DFT results

compound & space group & case & theory & remark & result \\
\hline
rhombohedral LAO & - & Hf_Al-Mg_Al, charge 0, atom: Mg with 6 O at 1.95 to 2.01 Å, part of the defect & r2SCAN ΔSCF & such values missed their lab check, which had only other elements; the frozen core may make Mg's shifts 10 to 20% too large & Mg 2p core-level binding energy shift relative to substitutional Mg on the Al site in charge state -1 0.02 eV; Mg 2p initial-state CLS vs. Mg_Al (q = -1) 0.04 eV; core-hole screening contribution to the Mg 2p binding-energy shift with respect to substitutional Mg_Al with charge -1 -0.02 eV \\
cubic Sc2O3 & Ia-3 & Mg on Sc's site next to Mg on Sc's site, charge 0, on the Sc site with 6 O at 2.08 to 2.16 Å and the Sc site with 6 O at 2.12 Å, atom: Mg with 6 O at 2.04 to 2.10 Å, part of the defect & HSE06 ΔSCF on r2SCAN geometries & such values missed their lab check, which had only other elements; the frozen core may make Mg's shifts 10 to 20% too large & Mg 2p core-level binding energy shift relative to substitutional Mg on the Sc site in charge state -1 0.27 eV \\